First-principles data

DFT (r2SCAN) predicts that tetragonal LaNiRhSnAs in P4/nmm has an unscreened free-carrier plasma energy ħω_p of 3.34 eV, a lowest principal unscreened plasma frequency of 2.70 eV, a position of the lowest plasmon resonance of 14.59 eV, an opaque-surface solar absorptance α_sol of 46 %, a luminous transmittance of a 10 nm thick film of 28 % and a width of the energy range where the principal components of Re ε differ in sign of 0.00 eV.
DFT (r2SCAN) gives monoclinic Sc8Cu2Ag in C2/m an electric field gradient Vzz at Cu of -2.59 ×10²¹ V/m², a ηQ(Cu) of 0.87, a magnitude of the Cu quadrupole coupling constant of 13.8 MHz, a highest Cu NQR frequency of 7.72 MHz, an electric field gradient Vzz at Ag of -2.26 ×10²¹ V/m² and a ηQ(Ag) of 0.84.
r2SCAN shifted to the HSE06 gap with spin–orbit coupling predicts that Sr2BiInTe5 in Cmc21 has a calculated absorption onset relative to the band gap of 0.09 eV, an E_onset (direct absorption, α = 10/μm) of 1.58 eV, a direct contribution to the absorption coefficient at 589 nm of 23 per μm and a maximum theoretical PV efficiency for a 0.5-micrometer-thick absorber (direct absorption only) of 30.4 %.
r2SCAN shifted to the HSE06 gap predicts that cubic TiNiIrAl in F-43m has a long-wavelength index of refraction of 5.68, a high-frequency dielectric constant ε∞ of 32.3, a n(589 nm) of 2.23, an E_onset (direct absorption, α = 1/μm) of 1.38 eV, a calculated absorption onset relative to the band gap of 0.16 eV and an E_onset (direct absorption, α = 10/μm) of 1.42 eV.